Simulation summary

At the DFT-PBE level, Al2PSb (R3m, No. 160) (at the lattice parameters of Al2PAs) shows a lowest optical phonon at the zone centre (negative if imaginary) of 46.47 cm⁻¹.
At the PET-OMat-S (machine-learned potential) level, TlCaLaMoO6 (F-43m, No. 216) (remark: without LO-TO splitting) shows a top optical phonon of 794 cm-1.